Computed values

| formula | system | method | remark | (+3/+2) charge transition level above the VBM of amorphous In₂O₃ [eV] |
|---|---|---|---|---|
| oxygen-vacancy–sulfur complex near the interface of an amorphous HfO₂ film on amorphous In₂O₃ | z = 5.4 Å into amorphous HfO₂, with z = 0 at interface 1 | HISS | one site in one model; a metastable level in HSE06; includes a wider rearrangement of the stack; an unsure charge correction; the same calculation in HSE06 missed its lab check | 1.73 |